Computed values

DD-PBE0 on HSE06 geometries predicts that P on N's site next to P on N's site in wurtzite GaN (P63mc) (charge +1, spin 1/2, about Cs symmetry, nucleus: Ga with 2 N at 1.87 Å and 2 P at 2.23 Å, 2.23 Å from the atom with the most spin) (remark: this charge is never the stable one; the sign means little, as η is near 1) has a CQ(⁶⁹Ga) of 36.3 MHz.

PBEsol on HSE06 geometries predicts that Li on Ga's site next to a vacancy of O in β-Ga2O3 (C2/m) (charge +2, spin 1, on the Ga site with 4 O at a mean 1.84 Å and the O site with 3 Ga at a mean 1.91 Å, about Cs symmetry, nucleus: Ga with 6 O at 1.92 to 2.06 Å, 2.02 Å from the atom with the most spin, mean of 2 alike) (remark: the sign means little, as η is near 1) has a CQ(⁶⁹Ga) of 10.9 MHz.